According to GGA-PBE, L12 Fe3Ga (Pm-3m) (+3% uniaxial strain along [001]) has a density of states within about 0.2 eV of the Fermi energy of 0.426 states/eV per atom, a Fermi velocity averaged over the Fermi surface of 2.906 10⁵ m/s, a spin polarisation in the vicinity of the Fermi level of -38.85 % and a maximum spin magnetic moment on a single atom of 2.394 μ_B. In the lab, unstrained Fe3Ga (Fm-3m) shows an ordered moment of 2.18 μB (for Fe, 298 K, site D).
According to r²SCAN, AgCdSb3 (I4mm) (remark: doubtful) has a density of states within about 0.2 eV of the Fermi energy of 0.393 states/eV per atom.
According to PBE+SOC, Ta4GeC3 (P-43m) (+1% uniaxial strain along [001]) has a density of states within about 0.2 eV of the Fermi energy of 0.382 states/eV per atom.
At the GGA-PBE level, HfSnS4 (R-3m) shows a density of states within about 0.2 eV of the Fermi energy of 0.570 states/eV per atom.
According to r²SCAN, Fe2Co3Ag3 (P4mm) (on the lattice of Fe2Co3Cu3) has a density of states within about 0.2 eV of the Fermi energy of 0.631 states/eV per atom, a spin polarisation in the vicinity of the Fermi level of -59.81 % and a maximum spin magnetic moment on a single atom of 2.922 μ_B.
At the GGA-PBEsol level, a sheet of NbSe2 shows a density of states within about 0.2 eV of the Fermi energy of 0.899 states/eV per atom.
At the rev-vdW-DF2 level, a sheet of TaWMoS6 (+1.2% biaxial strain in its plane) shows a density of states within about 0.2 eV of the Fermi energy of 0.275 states/eV per atom.
At the GGA-PBEsol level, a free-standing 2D crystal of V2S3Se (on the lattice of Sn2S3Se) shows a density of states within about 0.2 eV of the Fermi energy of 0.640 states/eV per atom, a spin polarisation in the vicinity of the Fermi level of 99.55 % and a maximum spin magnetic moment on a single atom of 1.295 μ_B.
At the SCAN level, B2 MgAu (Pm-3m) shows a density of states within about 0.2 eV of the Fermi energy of 0.255 states/eV per atom and a Fermi velocity averaged over the Fermi surface of 13.73 10⁵ m/s.
According to TPSS, Zr2Ge2TeO (P4mm) (at 2.5 GPa) (remark: doubtful: the average over energy may be far from the value at the Fermi level itself, and can even change the other way) has a density of states within about 0.2 eV of the Fermi energy of 0.165 states/eV per atom.
According to r²SCAN+rVV10, cubic double perovskite strontium chromium rhenium oxide (remark: doubtful) has a density of states within about 0.2 eV of the Fermi energy of 0.522 states/eV per atom.
According to rSCAN, PbSiGe2 (Pmm2) (remark: doubtful) has a density of states within about 0.2 eV of the Fermi energy of 0.044 states/eV per atom.